First-principles data

formula  space group  system  theory  remark  result  lab value
La2SSe2  C2/m  -  AM05  doubtful  hole mass (harmonic mean over directions) 0.934 m_e  -
Sn2HfGeO8  Cmmm  -  r²SCAN  -  hole mass (harmonic mean over directions) 1.662 m_e; shear modulus (Hill average) 108.3 GPa; Young's modulus (Hill average) 279.2 GPa; Poisson's ratio (Hill average) 0.289; longitudinal speed of sound in a polycrystal 7.012 km/s  -
SiH2Br2  C2/c  -  rVV10  doubtful  hole mass (harmonic mean over directions) 2.519 m_e  -
PbH3Cl  Cmc21  at 1 GPa  LDA  -  hole mass (harmonic mean over directions) 1.299 m_e  -
WScLaO6  P312  -  r²SCAN  doubtful  hole mass (harmonic mean over directions) 2.215 m_e  -
Sc2S2Se  R-3m  -  HLE17  -  hole mass (harmonic mean over directions) 1.176 m_e  -
ZrHfSeO5  Pm  -  r2SCAN+rVV10  doubtful  hole mass (harmonic mean over directions) 0.655 m_e  -
zinc telluride  P6422  at p = 8 GPa  TASK  -  hole mass (harmonic mean over directions) 0.344 m_e  ZnTe (zincblende, F-43m) at ambient pressure: hole mass = 0.65 m_e (300 K)
Ga4TeSe3  P63mc  under uniaxial strain of +1.5% in the [1-100] direction  LDA  doubtful: the gap is so narrow that the bands may be inverted  hole mass (harmonic mean over directions) 0.091 m_e  -
C2H7N3O2  P-1  (010) plane strained biaxially by +2.4%, remaining dimensions unchanged  rVV10  doubtful  hole mass (harmonic mean over directions) 4.506 m_e  -
HfSi2O6  C222  at 10 GPa  PBEsol  doubtful  hole mass (harmonic mean over directions) 1.605 m_e  -
Ca3PClBr2  P4/mmm  keeping the Ca3AsClBr2 lattice  SCAN  -  hole mass (harmonic mean over directions) 0.473 m_e  -
VNa2KSe4  I-42m  -  LDA  -  hole mass (harmonic mean over directions) 0.990 m_e  -
C4H4TlI3N2  P-1  -  N12  doubtful  hole mass (harmonic mean over directions) 3.070 m_e  -
In2K2S3Te  C2  -  AM05  -  hole mass (harmonic mean over directions) 0.800 m_e  -
PtHfSe4  P1  -  r2SCAN+D3(BJ)  -  hole mass (harmonic mean over directions) 0.637 m_e; energy relative to the C2/m order 42.25 meV/atom  -
C4Br4S3  P-1  -  rVV10  doubtful  hole mass (harmonic mean over directions) 2.654 m_e  -
Cs2NaNF6  Fm-3m  -  PBEsol  doubtful  hole mass (harmonic mean over directions) 6.984 m_e  -
N  P63/mmc  +1% biaxial strain in the (0001) plane  PBEsol+D3  doubtful  hole mass (harmonic mean over directions) 3.344 m_e  -
Nb2Re2S7Te  Pm  +0.5% uniaxial strain along [010]  r2SCAN+rVV10  -  hole mass (harmonic mean over directions) 1.092 m_e  -
Sr2AsI  R-3m  -  rev-vdW-DF2  -  hole mass (harmonic mean over directions) 0.579 m_e; shear modulus (Hill average) 18.57 GPa; Young's modulus (Hill average) 45.93 GPa; elastic constant C11 58.64 GPa; elastic constant C12 16.10 GPa  -
BeCaTe2  I-42d  -  r²SCAN  -  hole mass (harmonic mean over directions) 0.421 m_e  -
C10H8N6  P21  at p = 1.5 GPa  HISS  doubtful  hole mass (harmonic mean over directions) 5.887 m_e  -
Cu2AuFrS2  C2/m  -  BEEF-vdW  -  hole mass (harmonic mean over directions) 0.825 m_e  -
perovskite CsCaH3  Pm-3m  -  r²SCAN  -  hole mass (harmonic mean over directions) 0.935 m_e  -
Bi3SbO2S4  Cm  at p = 1.5 GPa  LDA  -  hole mass (harmonic mean over directions) 2.046 m_e  -
wurtzite aluminum nitride  -  +2.25% [11-20]/[1-100] shear strain  HLE17  -  hole mass (harmonic mean over directions) 0.754 m_e  -
C5H3I2N  Fmm2  under uniaxial strain of -0.75% in the [100] direction  rVV10  -  hole mass (harmonic mean over directions) 0.944 m_e; energy relative to the unstrained cell 0.050 meV/atom; uniaxial stress, positive in tension -0.136 GPa  -
Cd2K2STeSe  Cm  under biaxial strain of +1.5% in the (001) plane  PBEsol  -  hole mass (harmonic mean over directions) 0.490 m_e; energy relative to the unstrained cell 1.128 meV/atom; mean in-plane stress, positive in tension 0.465 GPa  -
GeCl3F3Si  C2/m  at p = 1 GPa  r2SCAN+rVV10+SOC  -  hole mass (harmonic mean over directions) 1.474 m_e  -
Pb3CaGe2O8  C2  under uniaxial strain of +1% in the [010] direction  PBEsol  doubtful  hole mass (harmonic mean over directions) 1.175 m_e  -
YKCs2Br6  Fm-3m  under biaxial strain of +3.6% in the (001) plane  r2SCAN-L  doubtful  hole mass (harmonic mean over directions) 2.273 m_e  -